[rev-vdW-DF2] interstitial boron just below the Al/Ru-terminated (110) surface of RuAl, 1.3 B atoms/nm², lowest-energy site within 2.15 Å below the surface (remark: this method missed its lab check on pure metals): absorption energy of B relative to BH3(g) − 3/2 H2(g) (negative = exothermic) = -0.85 eV, ΔE relative to on-surface B = 0.47 eV